Calculated properties

compound, space group, case, theory, result
TiVNi4Zn2Sb4, No. 111, "double counting: fixed, bands: pbesol, kelvin: 600", "PBEsol+DMFT at 600 K with a fixed double counting, paramagnetic", DMFT bandgap Eg in the PM phase 0.0 eV; m*/m_DFT from DMFT 1.91; γ per formula unit (DMFT) 52.5 mJ/(mol K²); largest persistent on-site moment along one axis in the paramagnetic DMFT solution 1.50 Bohr magnetons; largest equal-time local moment along one axis in DMFT 2.39 Bohr magnetons
Ba2LaRuNb4O15, No. 127, "double counting: following, bands: pbesol, kelvin: 600", "PBEsol+DMFT at 600 K, paramagnetic", DMFT bandgap Eg in the PM phase 0.0 eV; m*/m_DFT from DMFT 1.45; γ per formula unit (DMFT) 8.2 mJ/(mol K²); largest persistent on-site moment along one axis in the paramagnetic DMFT solution 0.33 Bohr magnetons; largest equal-time local moment along one axis in DMFT 1.37 Bohr magnetons
GdRuO3, Pnma, "u: 6.5, double counting: following, bands: pbesol, kelvin: 600", "PBEsol+DMFT at 600 K with U = 6.5 eV, paramagnetic", DMFT bandgap Eg in the PM phase 0.0 eV; largest persistent on-site moment along one axis in the paramagnetic DMFT solution 0.89 Bohr magnetons; largest equal-time local moment along one axis in DMFT 1.41 Bohr magnetons
K2Ti5Te8, No. 6, "double counting: fixed, bands: r2scan, kelvin: 600", "r²SCAN+DMFT at 600 K with a fixed double counting, paramagnetic", DMFT bandgap Eg in the PM phase 0.0 eV; largest persistent on-site moment along one axis in the paramagnetic DMFT solution 0.78 Bohr magnetons; largest equal-time local moment along one axis in DMFT 1.70 Bohr magnetons